Simulation summary

According to r2SCAN+rVV10, NbRuTe (space group R3̄m, rhombohedral) has a formation energy of -0.33 eV per atom.

At the r2SCAN+U+rVV10 level, RbTlMnBr4 (space group P21/m) shows a formation energy of -1.36 eV per atom.

At the r2SCAN+U level, Tl₄VF₇ (space group C2/m, monoclinic) shows a formation energy of -2.36 eV per atom.

According to r2SCAN, La₃NiGe₃ (space group C2/m, monoclinic) has a formation energy of -0.84 eV per atom.

At the r2SCAN+rVV10 level, KMnPaSe₄ (space group P2₁/m, monoclinic) shows a formation energy of -1.33 eV per atom.

At the r2SCAN level, Hf2Al3Ge3 (space group P-4m2) shows a formation energy of -0.33 eV per atom.

According to r2SCAN+rVV10, TlLaP2S6 (space group P21/c) has a formation energy of -1.01 eV per atom.

According to r2SCAN+rVV10, RaBi2O4 (space group C2/m) has a formation energy of -1.82 eV per atom.

At the r2SCAN+rVV10 level, SrAg₂InSe₄ (space group I4̄2m, tetragonal) shows a formation energy of -0.85 eV per atom.

At the r2SCAN level, La₂Cu₂Al (space group C2/c, monoclinic) shows a formation energy of -0.29 eV per atom.

According to r2SCAN, K₆U₅O₁₅(AsO₄)₂ (space group P2₁/c, monoclinic) has a formation energy of -2.75 eV per atom.

According to r2SCAN, Hf4CuZn (space group P4/mmm) has a formation energy of -0.18 eV per atom.

At the r2SCAN+U level, SrCuV₂O₇ (space group Pnma, orthorhombic) shows a formation energy of -2.36 eV per atom.

At the r2SCAN level, CaPdGa₆ (space group P4/mmm, tetragonal) shows a formation energy of -0.45 eV per atom.

According to r2SCAN+rVV10, Cd₂AuGaTe₄ (space group I4̄2m, tetragonal) has a formation energy of -0.36 eV per atom.

At the r2SCAN level, Sc₃Fe (space group Immm, orthorhombic) shows a formation energy of 0.06 eV per atom.